Calculated properties

compound & functional & remark & electron barrier from the first layer into the second [eV] \\
\hline
BaTiO3/CaSnO3 grown on BaTiO3(001) & a dielectric-dependent hybrid+SOC & this method failed a lab check: barrier for electrons & 0.591 \\